First-principles data

crystal & symmetry & system & functional & remark & ⁷³Ge isotropic HF parameter a [MHz] & ⁷³Ge anisotropic hf coupling A_aniso (A∥ = A_iso + 2A_aniso) [MHz] \\
\hline
diamond-cubic Ge & Fd-3m & vacancy, at the measured lattice, charge -2, spin 1, about C3v symmetry, nucleus: Ge with 4 Ge at 2.45 to 2.51 Å, 2.51 Å from the atom with the most spin, mean of 6 alike & DD-PBE0 on HSE06 geometries & the ground state is unsure; probably depends on the cell's size; sensitive to the k-mesh; rough, as it's sensitive to the k-mesh; the isotropic part lacks core polarization & -6.30 & -1.31 \\